DFT results

Formula, Space group, System, Theory, Remark, Result
MgIr2Sn2, P-3m1, -, r²SCAN, -, a-axis lattice constant 4.472 Å; unit-cell edge length c 5.428 Å; crystallographic density D_x 11.41 g/cm³; mean nearest-neighbour distance 2.688 Å; minimum nearest-neighbour distance 2.673 Å
gallium(II) iodide, "C2, no. 5", "neutral Ga vacancy (V_{Ga}) (4-fold site), I-rich environment, 48 atoms per supercell", r²SCAN, -, energy of formation 1.10 eV
Nb3Mo13, "Pm-3m, no. 221", "neutral Mo vacancy (V_{Mo}) (site 4 of 4), Mo-rich environment, 32 atoms per supercell", r²SCAN, doubtful, energy of formation 3.49 eV
Cs4RhO4, C2/m, "(010) surface, 13.2 Å film", r2SCAN+D3(BJ)-ATM, -, largest local magnetic moment (spin contribution) 1.445 Bohr magnetons
Au2CuIn2Sn, P-4m2, "Zn substituting for Cu, 1 in 4", r²SCAN, -, substitutional energy -0.73 eV
TiV2N, "P4/nmm, no. 129", "neutral vanadium on the Ti site, relative to the pure elements, supercell of 32 atoms", vdW-DF-cx, doubtful: it includes the strain energy of another functional's geometry, energy of formation 1.21 eV
Ca2MgZn3, R-3m, -, PBEsol+D3(BJ), -, electronic density of states near the Fermi level (within about 0.4 eV) 0.595 states/eV per atom
Ag2CrO2(10-10) slab, "P-3m1, no. 164", film thickness 5.0 Å, PBEsol+DMFT, -, largest long-lived d-shell local moment in the paramagnetic state 2.856 Bohr magnetons; largest instantaneous d-shell moment m_inst 3.020 Bohr magnetons